Simulation summary

1. amorphous Al2O3 with 7.2 OH/nm², reaction MoO2Br2 → MoO2Br* + Br*, in-plane cell area 1.11 nm²: r²SCAN+rVV10 (remark: one patch of a glass that a learned potential made; other bonds change too; the slab has a lower form) dTS(Mo–O) of the bond formed in the reaction 2.90 Å, dTS(Br–Al) of the bond formed in the reaction 3.66 Å, dTS(Mo–Br) of the bond cleaved in the reaction 4.15 Å, lower bound on ν_imag of the transition state 38 cm^-1
2. α-cristobalite SiO2(101) with 4.9 Q3 silanols (single Si-OH) per nm², reaction O-MoCl4* + iPrOH → O-MoCl3(OiPr)* + HCl (co-reactant's ligand exchange; following O-H* + MoCl5 → O-MoCl4* + HCl; the grafted Mo is bonded to one O of the surface), in-plane supercell area 1.63 nm²: r²SCAN+rVV10 transition-state interatomic distance of the Mo–O bond made in the reaction 1.92 Å, transition-state interatomic distance of the H–O bond made in the reaction 0.99 Å, transition-state interatomic distance of the H–Cl bond made in the reaction 1.45 Å, R(O-H) in the transition-state geometry, shorter of the two bonds broken 1.36 Å, transition-state interatomic distance of the O–H bond broken in the reaction, larger of two values 1.74 Å, TS bond length of the Mo–Cl bond that is cleaved 2.55 Å